Simulation summary

## acetylacetone (enol) adsorbed on fluorinated wurtzite ZnO(0001), with 5.6 bridging F per nm², coverage 0.92 × 10¹⁴ cm⁻², molecular state
HSE06-D3//r²SCAN+rVV10 results
remark: not checked against measurements; the slab has an unscreened polarization field; a bond of the surface opens
adsorption energy, negative when adsorption is favourable: -1.71 eV

## [Ti(C₅H₇O₂)(H₂O)₄]2+ in water, octahedral, doublet, ligand bound by 2 carbonyl O; ligand, in any protonation state: acetylacetonate
B3LYP-D4/C-PCM with no outer waters results
distance from the most positive H to its bonded O atom: 0.972 Å
E_ZPE: 550.9 kJ mol⁻¹
CN of Ti: 6

## rearranged form of amorphous Al2O3 with F, one impact of a neutral 35 eV Ar atom, incident along the normal, aimed at a point 0.1 Å from the middle of the widest gap between the top atoms, on a line that passes 0.39 Å from Al 1.4 Å below the top and 1.55 Å from O 0.9 Å below the top, slab at 0 K, depths below the host's highest atom, negative above it
r²SCAN molecular dynamics results
remark: one trajectory, not a mean; a learned potential made the glass
projectile kinetic energy at 1 fs: 35.03 eV
projectile kinetic energy at 6 fs: 35.02 eV
projectile kinetic energy at 11 fs: 34.56 eV
projectile kinetic energy at 16 fs: 31.44 eV
projectile kinetic energy at 22.4 fs: 10.23 eV
projectile kinetic energy at 43.4 fs: 1.54 eV

## single Ca interstitial in borosilicate glass containing four B per 15 Si atoms, q = 0, average of the lowest-energy sites of the cells
r²SCAN+rVV10 on r²SCAN geometries results
remark: not checked against measurements; the glass is a bond-switching model
solution energy relative to bulk Ca: -1.02 eV
solution energy relative to a free Ca atom: -3.25 eV

## boron replacing a dangling-bond silicon atom back-bonded to three silicon atoms close to the Si(001)–HfSiO₄ interface, in the silicon layer, 0.6 Å away from interface 2 with HfSiO₄, bottom (001) face
DFT-HSE06 results
remark: one site in one model; this method missed its lab check
isotropic HFCC (11B) of the atom with the largest spin population, charge state -1: 56.7 MHz

## wurtzite GaN in P6₃mc, hexagonal, Al_{Ga}-Zn_{Ga}, charge 0, spin 1/2, about C1 symmetry, nucleus: N with 3 Ga at 1.91 to 1.95 Å and 1 Zn at 1.98 Å, 3.34 Å from the atom with the most spin
r²SCAN on HSE06 geometries results
remark: in a test radical the isotropic part was over 25% off the all-electron value
¹⁴N isotropic hyperfine coupling constant: 2.94 MHz
¹⁴N dipolar HFCC A_dip (A∥ = A_iso + 2A_dip): 2.76 MHz

## amorphous oxide of In and Ga in the atomic ratio 1:2, hydroxyl's O at interstitial H (charge +1)
r²SCAN with a full core hole results
remark: such values missed their lab check; a learned potential made the glass; some sites aren't minima in HSE06; some sites include a lasting rearrangement of the glass
O K-edge XAS centroid (528–548 eV, 1 eV broadening, calibrated to the measured ZnO peak, averaged over the 7 O sites bonded to 2 Ga): 539.70 eV
O K-edge XAS centroid (528–548 eV, 1 eV broadening, calibrated to the measured ZnO peak), averaged over the 7 sites bonded to 2 In and 1 Ga: 539.54 eV
O K-edge XAS centroid (528–548 eV, 1 eV broadening, calibrated to the measured ZnO peak), averaged over the 10 sites bonded to 1 In and 1 Ga: 539.46 eV
O K-edge XAS centroid (528–548 eV, 1 eV broadening, calibrated to the measured ZnO peak), averaged over the 4 sites bonded to 1 In and 2 Ga: 539.71 eV
ΔE_onset at the O K absorption edge (same atom, with defect minus without), mean over 32 sites: 1.74 eV
defect-induced shift of the O K-edge XAS onset for the same atom (lowest of 32 sites): 0.59 eV

## c-AsB, As_{B}-Hᵢ, charge 0, C3v symmetry, local vibrational mode: the highest of 2, mainly a stretch of As-H
DFT-r2SCAN results
remark: the neighbours' giving way would lower it by roughly 1%
v = 0 → 1 transition wavenumber in this mode's one-dimensional anharmonic potential: 1792 cm⁻¹
anharmonic first-overtone frequency: 3518 cm⁻¹
anharmonic fundamental frequency with H replaced by D: 1287 cm⁻¹
ν(H)/ν(D) (anharmonic): 1.393
relative anharmonic correction to the harmonic frequency: -3.8 %

## 4H-CSi, B_{C}-V_{Si}, C_h–Si_k site pair, total magnetization 1 μ_B (q = -2) and 0 μ_B (q = -3)
DFT-r2SCAN results
remark: the same atoms are lower as another defect; such energies were too low in their lab check
vertical photoionization energy for electron emission from charge state -3: 0.58 eV
vertical emission energy for recombination of a valence band hole with the defect in charge state -3: 2.03 eV
vertical photoionization energy for hole emission from charge state -2: 2.59 eV

## O vacancy with added S near the amorphous HfO₂/amorphous SiO₂ interface, at a depth of 0.3 Å in amorphous HfO₂ from interface 1
HISS results
remark: one site in one model; shallow levels aren't counted; the passivant doesn't stay bonded at the defect; includes a wider rearrangement of the stack; a more oxidized form may be more stable; a charge that is stable in HSE06 wasn't tried in r2SCAN
stable charge state at the VBM of amorphous HfO₂: 6 e
most stable charge state when EF lies at the CBM of a-HfO₂: -2 e

## a layer of atomic N on the Cu(111) surface, 5.9 N atoms/nm²
rev-vdW-DF2 results
remark: this method missed its lab check on pure metals; metastable, as a structure with two adatoms bonded lies lower
reaction energy per N atom for NH₃(g) → N* + 3/2 H₂(g), negative if exothermic: 2.08 eV

## short-circuited Ru/wz-AlN/Ru heterostructure with all layers (0001)-oriented, 8 cation planes thick, hcp Ru strained to fit the film, abrupt single-domain model, with 2/3 N added for each outermost cation at its top interface, polarized toward the top interface
TASK on r²SCAN+rVV10 geometries results
remark: the same calculation in HSE06 missed its lab check
electron injection barrier at the electrode from which the polarization points away: 3.96 eV
electron barrier Φe at the interface with positive bound polarization charge: 3.84 eV
Schottky barrier for holes ΦBp (P away from the contact): 2.05 eV
hole injection barrier at the electrode to which the polarization points: 2.17 eV

## O vacancy with added N near the amorphous Al₂O₃/amorphous InGa₃Zn₂O₈ interface, at a depth of 0.8 Å in amorphous InGa₃Zn₂O₈ from interface 2
DFT-HSE06 results
remark: one site in one model; a lower structure may be missing; the passivant doesn't stay bonded at the defect; includes a wider rearrangement of the stack; an unsure charge correction; not checked against measurements
passivation reaction energy referenced to N₂ molecules, with the Fermi level at mid-gap of amorphous InGa₃Zn₂O₈ (negative = exothermic): 1.49 eV
passivation energy relative to NH₃ less 3/2 H₂, EF at midgap of amorphous InGa₃Zn₂O₈ (negative if exothermic): 2.60 eV

## α-cristobalite SiO₂(101) surface with 4.9 OCH₃ groups per nm², Cl atom (bonded to C of the surface) of reacted BCl3 (split into BCl2 (on O) and CH3Cl (with CH3 from the slab, with no bond to the surface)), θ = 0.61 nm⁻²
r²SCAN ΔSCF on r²SCAN+rVV10 geometries results
remark: its lab check passed, but had no case like this; other products may be lower
binding energy Eb of the chlorine 2p3/2 level with respect to the vacuum level of the surface without adsorbates (calibrated to one measured line): 204.69 eV

## gaseous As(NCO)3, name: tris(isocyanato)arsine
G0W0@ωB97X-D3(BJ)//ωB97X-D3(BJ) results
electron binding energy of occupied level 7, numbered downward from the highest with degenerate levels taken together: 14.1 eV
electron binding energy of occupied level 8, numbered downward from the highest with degenerate levels taken together: 16.2 eV
electron binding energy of occupied level 9, numbered downward from the highest with degenerate levels taken together: 16.6 eV
electron binding energy of occupied level 10, numbered downward from the highest with degenerate levels taken together: 17.6 eV
electron binding energy of occupied level 11, numbered downward from the highest with degenerate levels taken together: 18.0 eV
electron binding energy of occupied level 12, numbered downward from the highest with degenerate levels taken together: 18.6 eV

## gaseous WSF, name: fluorosulfidotungsten
binary-encounter-Bethe (BEB) theory on G0W0 levels//ωB97X-D3(BJ) results
remark: not checked against measurements
maximum total ionisation cross section by electron impact: 10.5 Å²
electron kinetic energy at the ionisation cross-section peak (E_peak): 70 eV

## amorphous oxide of In and Ga in the atomic ratio 3:1, In atom (bonded to 6 O at 2.08 to 2.31 Å), melt-quench model no. 5, without defects
LAK on r²SCAN geometries results
remark: such values missed their lab check, which had only other elements; a learned potential made the glass
C_Q(¹¹⁵In): -113 MHz

## SiF₃-SiH₃ + H₂O₂ + F⁻ in water, oxidation at the Si-Si bond (cluster model of silicon), 3 additional explicit waters, 1 M preassociated etchant, alternative (not the lowest) path, multistep oxidation
LC-ωPBE-D3(BJ)/SMD//B3LYP-D4 results
remark: this method missed its lab check
ΔG‡ at 25 °C (maximum rise in G from the reactants or any prior minimum): 58.8 kJ mol⁻¹

## reaction Al(N(CH3)2)2* → Al(N(CH3)2)* + N(CH3)2* on Al/Rh-terminated RhAl(110) precovered with 11.9 Al per nm², simulation cell of 1.01 nm² in the surface plane
harmonic transition-state theory on optB88-vdW//rev-vdW-DF2 results
remark: the same calculation in rev-vdW-DF2 missed its lab check on clean surfaces' barriers
lg(k_fwd/s⁻¹) at 200 °C: 3.8
lg(k_fwd/s⁻¹) at 300 °C: 5.3
lg(k_fwd/s⁻¹) at 400 °C: 6.4
log10 kb (s⁻¹ per site, unit coverages) at 300 °C: 4.5

## a 4-atom In cluster on bare InP(110), lowest flat-lying form
r²SCAN+rVV10 results
remark: the flat form isn't level
shortest In-In distance in the cluster: 3.00 Å
closest contact with a surface P atom: 2.70 Å
Bader net charge on the supported cluster (positive = electron-deficient): 1.15 e
Hirshfeld net spin population N↑ − N↓ of the cluster: 0.0 Bohr magnetons
adhesion energy relative to the free cluster frozen in its supported geometry (positive = bound): 5.66 eV

## amorphous In-Ga oxide (In:Ga = 1:1), O atom (bonded to 1 In and 2 Ga; 3.45 Å from the defect) at an O vacancy holding one H (charge +1; as H on metal; the missing O was bonded to 1 In and 2 Ga; nearest metals Ga at 1.6 Å, In at 2.1 Å, Ga at 2.1 Å, In at 3.5 Å and Ga at 3.7 Å)
LAK on r²SCAN geometries results
remark: such values missed their lab check; a learned potential made the glass
¹⁷O quadrupole coupling constant (C_Q): 5.13 MHz

## V_Si near the interface of HfO₂/SiO₂ on Si₀.₇₅Ge₀.₂₅(001) strained to Si, interface 4, lower (001) surface of Si₀.₇₅Ge₀.₂₅ adjoining SiO₂: site 7.3 Å within Si₀.₇₅Ge₀.₂₅, bonded to 1 Ge + 3 Si
DFT-HSE06 results
remark: one site in one model; a nearby site is lower; a lower state of another sort isn't counted; includes a wider rearrangement of the stack; not converged with the cell's size; this method missed its lab check
spacing of the (q/q−1) and (q+1/q) charge transition levels, U_eff = ε(q/q−1) − ε(q+1/q), at q = -1: 0.25 eV

## cubic magnesium oxide (MgO) in Fm3̄m, cubic, Al_{Mg}-B_{Mg}, charge +1, spin 1/2, about Cs symmetry, nucleus: O with 1 B at 1.53 Å and 5 Mg at 2.09 to 2.38 Å, 1.53 Å from the atom with the most spin
DFT-HSE06 results
¹⁷O HFC principal value Aii (lowest in magnitude): -56.4 MHz
intermediate-magnitude principal value of the ¹⁷O hyperfine tensor: -56.8 MHz
¹⁷O HFC principal value Aii (greatest in magnitude): -74.5 MHz
core spin-polarisation contribution to A_iso(¹⁷O): 2.75 MHz

## amorphous oxide of Ga and Zn in the atomic ratio 1:2, Zn atom (bonded to 4 O; to 5 O without the defect; 3.79 Å from the defect) at interstitial H (charge -1; as a hydroxyl; nearest metals Zn at 2.4 Å, Zn at 2.4 Å, Ga at 2.5 Å, Zn at 2.9 Å and Zn at 3.1 Å)
HSE06 on r²SCAN geometries results
remark: such values missed their lab check; a learned potential made the glass; metals trap two of the electrons, and in HSE06 such forms are almost never as stable as charge +1; includes a lasting rearrangement of the glass
electric quadrupole interaction constant C_Q(⁶⁷Zn): -16.3 MHz

## the aqueous equilibrium [Ba(H2O)9]²⁺ + NH3 ⇌ [Ba(NH3)(H2O)8]²⁺ + H2O
ωB97M-V/SMD//B3LYP-D4 with 12 explicit outer waters results
remark: this method missed its lab check; the method's mean absolute error on like measurements is 2.5 log units
log₁₀ K_bind (25 °C): 1.5
ΔG°_rxn(25 °C): -8.4 kJ mol⁻¹

## Si4O5N2 on Si(001), added Cl atom (bonded to 1 Si at 2.04 Å; 2.9 Å into the amorphous Si4O5N2 from the interface) at a Si dangling bond (backed by two N and one O) with added Cl (charge 0; 2.3 Å into the amorphous Si4O5N2 from the interface) in a stack
HSE06 ΔSCF results
remark: atoms' shifts narrowly missed their lab check; one small model of the interface
Cl 2p3/2 peak position in binding energy (zero at the Si VBM, one-point experimental calibration): 199.06 eV

## wurtzite AlN, Sr_{Al}, charge +2, spin 3/2, about Cs symmetry, nucleus: Al with 4 N at 1.84 to 1.91 Å, 1.91 Å from the atom with the most spin, mean of 4 alike
DFT-HSE06 results
remark: the ground state is unsure; the isotropic part lacks core polarization
principal ²⁷Al hyperfine coupling of smallest magnitude: -8.51 MHz
intermediate-magnitude principal value of the ²⁷Al hyperfine tensor: -9.24 MHz
principal ²⁷Al hyperfine coupling of largest magnitude: -9.36 MHz

## reaction CoCp(CO)2* → Co(CO)2* + (Cp)* on Si-terminated CoSi2(111) precovered with 3.4 (Cp) per nm², simulation cell of 1.49 nm² in the surface plane
RPBE//rev-vdW-DF2 results
remark: the barrier may be far too high, as the path may not begin at the reactant's lowest pose; the layer rearranges into a higher form than its reference, and a lower one may exist; the search may have missed a lower arrangement of the layer; DFT didn't follow the whole path
energy of the activated complex relative to the reactant in the gas phase: 3.26 eV

## the aqueous cleavage of the Si-N bond of Si(OH)2F-NHSiH3 (a cluster model of silicon nitride) by two HF, 3 further explicit waters, etchant at 1 mol/L, its parts already together, associative path
LC-ωPBE-D3(BJ)/SMD//B3LYP-D4 results
remark: this method missed its lab check; ωB97M-V's Si-N barriers are far below those from measured etch rates
ΔG‡ at 25 °C (maximum rise in G from the reactants or any prior minimum): 45.1 kJ mol⁻¹
log10 of the Eyring rate constant per bond (s⁻¹) at 25 °C and 1 M preassociated etchant: 4.9

## non-crystalline In–Ga–Zn oxide with [In]:[Ga]:[Zn] = 1:3:6, O atom (bonded to 4 Zn; 3.57 Å from the defect) at an O vacancy (charge 0; the missing O was bonded to 1 Ga and 3 Zn; nearest metals Zn at 1.7 Å, Zn at 1.7 Å, Zn at 1.9 Å, Ga at 2.1 Å and Ga at 3.3 Å)
DFT-r2SCAN results
remark: such values missed their lab check; a learned potential made the glass
¹⁷O quadrupole coupling constant (C_Q): -1.39 MHz
ηQ: 0.77

## As dangling bond (backed by one Al, one Ga and one In) with added NH2 near the interface of Al2O3 on As-terminated In0.5Ga0.5As(001), 0.8 Å from interface 2 on the In₀.₅Ga₀.₅As side, bottom As-terminated In₀.₅Ga₀.₅As(001) surface in contact with Al₂O₃
DFT-r2SCAN results
remark: one site in one model; the defect moves or rebonds away from this site; the site was built around H, so may be tight; a lower structure may be missing; the passivant also bonds to other atoms; not checked against measurements
binding energy (bound if positive) w.r.t. the free NH₂ radical, p-type limit with EF at the VBM of In₀.₅Ga₀.₅As: 2.69 eV
passivation energy relative to a free NH₂ radical (positive for binding), mid-gap Fermi level in In₀.₅Ga₀.₅As: 2.78 eV

## the gas-phase reaction WCl5 + cyclo[OSiH2OSiH2OSiH2OSiH2] → W(OSiH2OSiH2OSiH2OSiH2Cl)Cl4, second reactant: a molecular model of a siloxane ring of four Si; surface modeled: silica
transition-state theory with Eckart tunneling on r²SCAN-D4//ωB97X-D3(BJ) (ωB97X-V for some structures) results
remark: not checked against measurements; strong spin-orbit coupling is left out
log10 rate constant (cm3 molecule-1 s-1, 100 °C, high-P limit): -21.2
log10 rate constant (cm3 molecule-1 s-1, 200 °C, high-P limit): -20.1
log10 rate constant (cm3 molecule-1 s-1, 300 °C, high-P limit): -19.3
log10 rate constant (cm3 molecule-1 s-1, 400 °C, high-P limit): -18.7